Simulation summary

compound	symmetry	case	method	remark	result
Ag2SnAsSe2S2	P1	superlattice with a 2 + 2 repeat	DFT-PBEsol	-	density of electronic states g(E) within roughly 0.4 eV on either side of the Fermi level 0.360 states/eV per atom
Al2AsP	P-6m2	1 + 1 superlattice	LAK	-	density of electronic states g(E) within roughly 0.4 eV on either side of the Fermi level 0.170 states/eV per atom
Ti4GeC2P	P-6m2	-	DFT (LDA)	-	density of electronic states g(E) within roughly 0.4 eV on either side of the Fermi level 0.423 states/eV per atom
TaNbS	P21/m	superlattice with a 2 + 2 repeat	GAM	-	density of electronic states g(E) within roughly 0.4 eV on either side of the Fermi level 0.554 states/eV per atom
ZnSbP	R3m	-	MS0	-	density of electronic states g(E) within roughly 0.4 eV on either side of the Fermi level 0.291 states/eV per atom
CuAl5	P4/mmm	-	DFT-PBEsol	-	density of electronic states g(E) within roughly 0.4 eV on either side of the Fermi level 0.369 states/eV per atom
BiInAsP	R3m	superlattice with a 1 + 1 repeat	WC	-	density of electronic states g(E) within roughly 0.4 eV on either side of the Fermi level 0.424 states/eV per atom
HfZr2AlN	Cmcm	-	DFT-PBEsol	-	density of electronic states g(E) within roughly 0.4 eV on either side of the Fermi level 0.579 states/eV per atom
FeReAu2Ga4	Pmm2	superlattice with a 1 + 1 repeat	HISS	-	density of electronic states g(E) within roughly 0.4 eV on either side of the Fermi level 0.262 states/eV per atom; spin polarisation near the Fermi level 7.16 %; maximum site-projected spin moment 2.639 Bohr magnetons
MoWB	P4/mbm	superlattice with a 1 + 1 repeat	WC	-	density of electronic states g(E) within roughly 0.4 eV on either side of the Fermi level 0.595 states/eV per atom
NbFeNi2	P4/mmm	-	DFT (LDA)	-	density of electronic states g(E) within roughly 0.4 eV on either side of the Fermi level 0.954 states/eV per atom; spin polarisation near the Fermi level -17.49 %; maximum site-projected spin moment 0.360 Bohr magnetons; magnetocrystalline anisotropy energy (MAE, easy axis positive) 0.003 meV/atom; magnetocrystalline anisotropy energy density (positive for an easy axis) 0.037 MJ/m³; orbital part of the moment on the most strongly magnetic element 0.020 Bohr magnetons
TaW	Pm-3m	-	DFT-PBEsol	-	density of electronic states g(E) within roughly 0.4 eV on either side of the Fermi level 0.734 states/eV per atom
ScSe2	P4/nmm	-	DFT-r2SCAN	-	density of electronic states g(E) within roughly 0.4 eV on either side of the Fermi level 0.173 states/eV per atom
Ni2Pd2GeSi	P4mm	superlattice with a 1 + 1 repeat	DFT-r2SCAN	-	density of electronic states g(E) within roughly 0.4 eV on either side of the Fermi level 0.454 states/eV per atom
HfVSe2S2	P-3m1	superlattice with a 2 + 2 repeat	DFT-PBEsol	-	density of electronic states g(E) within roughly 0.4 eV on either side of the Fermi level 0.525 states/eV per atom; spin polarisation near the Fermi level 74.19 %; maximum site-projected spin moment 1.564 Bohr magnetons
Ta2NbW3	R-3m	-	WC	-	density of electronic states g(E) within roughly 0.4 eV on either side of the Fermi level 0.689 states/eV per atom
MoCo3Ni4	I4/mmm	-	DFT-PBEsol	-	density of electronic states g(E) within roughly 0.4 eV on either side of the Fermi level 1.193 states/eV per atom; spin polarisation near the Fermi level -33.82 %; maximum site-projected spin moment 1.673 Bohr magnetons
MnCrB4	P6/mmm	superlattice with a 2 + 2 repeat	DFT-HSE06	-	density of electronic states g(E) within roughly 0.4 eV on either side of the Fermi level 0.151 states/eV per atom; spin polarisation near the Fermi level 24.56 %; maximum site-projected spin moment 2.976 Bohr magnetons
AuAlZn	P4/nmm	1 + 1 superlattice	rSCAN	-	density of electronic states g(E) within roughly 0.4 eV on either side of the Fermi level 0.329 states/eV per atom
Ca2Ag3Ga	R-3m	-	DFT-HSE06	-	density of electronic states g(E) within roughly 0.4 eV on either side of the Fermi level 0.419 states/eV per atom
TiIr2Cu	P4/mmm	-	vdW-DF-cx	doubtful: the average over energy may be far from the value at the Fermi level itself, and can even change the other way	density of electronic states g(E) within roughly 0.4 eV on either side of the Fermi level 0.724 states/eV per atom
NbFeCo4	F-43m	-	DFT-r2SCAN	-	density of electronic states g(E) within roughly 0.4 eV on either side of the Fermi level 1.036 states/eV per atom; spin polarisation near the Fermi level -57.02 %; maximum site-projected spin moment 2.900 Bohr magnetons
AuZn3	I4/mmm	-	DFT-r2SCAN	-	density of electronic states g(E) within roughly 0.4 eV on either side of the Fermi level 0.222 states/eV per atom
ScGa2	P6/mmm	-	DFT-PBEsol	-	density of electronic states g(E) within roughly 0.4 eV on either side of the Fermi level 0.391 states/eV per atom